Simulation summary

1. trigonal hafnium molybdenum tungsten nitride (HfMo3W2N6) (P3m1): DFT-PBEsol mean atomic volume 10.1 Å³/atom